First-principles data

* LiCuIn2F8 (C2/m): DFT-PBEsol E_mix (ref. CuInF4 and LiInF4, both C2/m) 9.445 meV per atom